Simulation summary

polar o-ZrO₂ with 6.25% of the cations replaced by Gd and 1.56% of the O sites left vacant as compensation ((001) layer strained biaxially by -3%, random alloy modelled by a single Zr₃₀Gd₂O₆₃ SQS, no domain walls, long axis as 1 and polarization direction as 3, fluorite taken as the nonpolar reference) was studied in r2SCAN (remark: not checked against measurements), where its piezoelectric stress constant e31 equals 1.81 C/m², its piezoelectric stress constant e32 equals -2.09 C/m², its piezoelectric stress constant e15 equals 0.29 C/m² and its piezoelectric stress constant e24 equals 1.36 C/m².
polar orthorhombic (Pca21) ZrO2 with Ba on 3.12% of the cation sites and compensating vacancies on 1.56% of the O sites ((001) film at -2% biaxial strain, one quasi-random Zr31BaO63 cell, single domain, axis 1 the long one and 3 along the polarization as counted from fluorite) was studied in LDA (remark: not checked against measurements), where its piezoelectric stress constant e31 equals -0.60 C/m², its piezoelectric stress constant e32 equals -2.06 C/m², its piezoelectric stress constant e15 equals -0.01 C/m² and its piezoelectric stress constant e24 equals 0.81 C/m².
Within LDA, wurtzite-type Al₀.₇₅Sc₀.₂₅N containing Si at 6.25% of cation sites and charge-balancing cation vacancies at 2.08% of cation sites ((0001) thin film under +3% biaxial strain, one quasirandom Al₃₂Sc₁₂Si₃N₄₈ supercell, monodomain state) (remark: not checked against measurements) is found to have a piezoelectric stress constant e31 of -0.55 C/m², a piezoelectric stress constant e15 of -0.11 C/m² and an e31,f of -4.71 C/m².
wurtzite GaN with Hf on 18.8% of the cation sites and compensating vacancies on 6.25% of the cation sites (stress-free, one quasi-random Ga36Hf9N48 cell, single domain) was studied in LDA (remark: not checked against measurements), where its piezoelectric stress constant e31 equals -0.45 C/m², its piezoelectric stress constant e15 equals -0.31 C/m² and its e31,f equals -1.21 C/m².